Calculated properties

With r2SCAN meta-GGA, we obtain for a substitutional Al impurity at the Ge site (site 2 of 2) in SnGe2N4 (space group Cc, no. 9) (substituted fraction x = 1/8) a cell spin magnetic moment of 0.998 μ_B and a maximum local spin moment of 0.113 μ_B.

With GGA-PBEsol, we obtain for N substituting for S in a sheet of WS2 (1 in 24) a cell spin magnetic moment of 1 μ_B and a maximum local spin moment of 0.215 μ_B.

Calculations on neutral H at an interstitial site in SnO (space group Pmn21, no. 31) (32-atom simulation cell, +2.4% equibiaxial strain parallel to (010)) with DFT-LDA (remark: doubtful) yield a cell spin magnetic moment of 0.471 μ_B and a maximum local spin moment of 0.154 μ_B.

Calculations on a substitutional Ti impurity at the Y site in LaYO3 (space group P3m1, no. 156) (-1.2% equibiaxial strain parallel to (0001), Ti doping level 25%) with rSCAN yield a cell spin magnetic moment of 1 μ_B and a maximum local spin moment of 0.388 μ_B.

Calculations on a substitutional Cr impurity at the Mn site in MgMnO2 (space group C2/m, no. 12) (substituted fraction x = 1/8) with LDA+U yield a cell spin magnetic moment of 1 μ_B and a maximum local spin moment of 4.595 μ_B.

Calculations on a substitutional Ga impurity at the Si site (site 6 of 6) in SiC (space group Cm, no. 8) (substituted fraction x = 1/12) with GGA-PBEsol (remark: doubtful) yield a cell spin magnetic moment of 0.407 μ_B and a maximum local spin moment of 0.061 μ_B.

Calculations on a substitutional Fe impurity at the Mn site in 2-MnP4 (space group P-1, no. 2) (25% Fe doping) with GGA-PBE yield a cell spin magnetic moment of 0.936 μ_B and a maximum local spin moment of 0.639 μ_B.

Calculations on a substitutional Bi impurity at the Se site in Zn2SeTe (space group R3m, no. 160) (25% Bi doping) with GGA-PBE (remark: doubtful) yield a cell spin magnetic moment of 0.250 μ_B and a maximum local spin moment of 0.067 μ_B.